Q: What does r²SCAN give for Zr3RhIrIn3 in P-6, No. 174?
A: The average volume of zirconium atoms by Bader partitioning is 14.5 Å3, the average volume of rhodium atoms by Bader partitioning is 22.4 Å3, the average volume of iridium atoms by Bader partitioning is 24.4 Å3 and the average volume of indium atoms by Bader partitioning is 23.5 Å3.